binary-encounter-Bethe (BEB) theory on G0W0 levels//ωB97X-D3(BJ) gives gaseous ZrCl(OMe)3 (name: chlorotrimethoxozirconium) (remark: not checked against measurements) a maximum total electron ionization cross section σ_max of 22.5 Å² and an E(σ_max) for electron-impact ionization of 79 eV. rev-vdW-DF2 predicts that the transition state for diffusion of N into the Ru(10-11) surface (the most weakly bound atom of an adsorbed layer of 10.6 N atoms/nm² (7 per cell), with the others left on the surface, between its most stable site up to 2.15 Å deep and that 2.15 to 4.3 Å deep) has a largest N-induced displacement of a host atom (all N atoms in the cell combined) of 0.32 Å and an energy needed to deform the host lattice to accommodate all N atoms in the cell of 3.08 eV. HSE06 gives Si-site Pt in zinc-blende Si₀.₅Ge₀.₅ (an ordered alloy, charge +1, spin 1/2, about C3v symmetry, nucleus: Si with 4 Ge at 2.39 to 2.41 Å, 4.02 Å from the atom with the most spin, mean of 3 alike) (remark: sensitive to the k-mesh; the isotropic part lacks core polarization) a smallest-magnitude principal value of the ²⁹Si hyperfine tensor of -18.4 MHz, a middle principal silicon-29 HFC value by magnitude of -19.2 MHz and a silicon-29 hyperfine interaction along the principal axis of strongest coupling of -34.3 MHz. HSE06 + one-dimensional multiphonon theory gives Cd-site Pd in zinc-blende cadmium telluride (#216) (total magnetic moment 3 μB for q = +1 and 2 μB for q = 0) (remark: near or past the s-wave limit, so it only shows fast capture; such values missed their lab check badly, and real capture can be far faster) a σp (direct multiphonon, 300 K, q = 0) of 3.9e-14 cm², a σp (direct multiphonon, 150 K, q = 0) of 7.3e-14 cm², a σp (direct multiphonon, 450 K, q = 0) of 2.7e-14 cm², a direct multiphonon hole capture coefficient at 300 K for the defect in charge state 0 of 5.1e-07 cm³/s and an apparent activation energy Eσ for hole capture at charge 0, from the cross-section near 300 K of -0.02 eV. rev-vdW-DF2 gives an ordered monolayer of the carboxylic acid C12H24O3 (R-COOH → RCOO* + ½ H2, R = 11-hydroxyundecyl) on bare Ta(110) (3.72 molecules per nm², 2 per cell) (remark: not checked against measurements) a work function Φ of the uncoated substrate of 5.06 eV. PBEsol (partly with r²SCAN force constants) + T-matrix and Boltzmann transport gives C-site Ga in 4H-silicon carbide (#186) (polytype 4H, site C(h), charge state 0, 1 unpaired e⁻, avg. over directions) (remark: the same calculation in r2SCAN missed its lab check; leaves out scattering by the defect's spin or reorientation; rough, as it's largely extrapolated to long waves; rough, as its electronic state depends on the k-points; sensitive to a small gap between the defect's levels) a 300 K lattice thermal conductivity at a defect density of 1E21 cm-3 of 42.6 W/(m·K). r2SCAN predicts that a Zn atom (bonded to 4 O; 3.52 Å from the defect) at an O vacancy (charge +2; the missing O was bonded to 2 Ga and 1 Zn; nearest metals Ga at 1.9 Å, Zn at 2.2 Å, Zn at 3.3 Å, Zn at 3.5 Å and Zn at 3.5 Å) in amorphous Ga-Zn oxide (Ga:Zn = 1:5) (remark: such values missed their lab check; a learned potential made the glass; includes a lasting rearrangement of the glass) has a zinc-67 quadrupolar coupling C_Q of -6.4 MHz and an EFG tensor asymmetry of 0.81. r2SCAN predicts that the 10 non-hydroxyl O atoms (those within 4 Å of the defect) at interstitial H (charge +1; as a hydroxyl; nearest metals Zn at 2.4 Å, Zn at 2.4 Å, Zn at 2.5 Å, Zn at 2.8 Å and Zn at 2.8 Å) in In-Zn-O in the amorphous phase (In:Zn at. ratio 1:5) (remark: not checked against measurements; a learned potential made the glass; without the cell's charged background, about 0.2 eV higher per unit of positive charge) has a mean initial-state O 1s core-level shift (CLS) in binding energy vs. the same atoms without the defect of 0.09 eV.